r²SCAN run on N on Si's site near the interface of pseudomorphic Si0.75Ge0.25 on Si(001), 3.7 Å into the Si from interface 1, Si coordination 4 (remark: one site in one model; the same calculation in HSE06 missed its lab check) finished: energy of the 0/-1 transition level relative to the valence-band edge of Si0.75Ge0.25 = 0.40 eV
r²SCAN run on P substituting for Si near the interface of HfO2/SiO2 on Si0.75Ge0.25(001) pseudomorphically strained to Si, Si0.75Ge0.25 side, 2.1 Å from interface 1, i.e. the upper (001) face of Si0.75Ge0.25 meeting SiO2 (remark: one site in one model; one charge is only metastable; includes a wider rearrangement of the stack; the same calculation in HSE06 missed its lab check) finished: energy of the 0/-1 transition level relative to the valence-band edge of Si0.75Ge0.25 = 0.79 eV
HSE run on Si dangling bond (backed by two Si and one O) with added S near the interface of SiO2 on Si0.75Ge0.25(001) strained to Si, 0.8 Å from interface 2 on the Si0.75Ge0.25 side (remark: one site in one model; a metastable level; a lower structure may be missing; the passivant also bonds to other atoms; this method missed its lab check) finished: energy of the +1/0 transition level relative to the valence-band edge of Si0.75Ge0.25 = 0.45 eV, energy of the 0/-1 transition level relative to the valence-band edge of Si0.75Ge0.25 = 0.33 eV